Si0.5Ge0.5(100)-(2×1), with one Cl on each dimer atom, etch step (*Ge)(*Si)GeCl2 + Cl(g) → (*Si)GeCl3 + *Ge• (Cl• breaking the Ge-Ge back bond; once the site has reacted with 1 Cl2), at a site where one Ge atom starts bonded to Cl at 2.18, Cl at 2.27, Si at 2.44, Ge at 2.53 Å, 1.22 nm² cell by r²SCAN+rVV10 (remark: includes the strain of a crowded layer; one random arrangement of the alloy; without the halogen atom's spin-orbit coupling) -> zero-point correction to the adsorption energy before reaction 0.01 eV, zero-point correction to the reaction energy (from the separated reactants to the product) 0.04 eV